Computed values

| crystal | case | method | calculated energy band gap [eV] | observed |
|---|---|---|---|---|
| mixed-valence perovskite CsAuCl₃ | at the r2SCAN+rVV10 geometry | G0W0 from PBE | 1.1 | - |
| spinel Sn₃N₄ | r2SCAN-optimized structure | DFT-HSE06 | 1.6 | band gap 1.6 eV (γ, spinel, direct, approximate) |
| cotunnite-type ThS₂ | - | DFT-PBE | 1.1 | - |
| tetragonal perovskite PbTiO₃ | - | HSE06+D3 | 2.9 | - |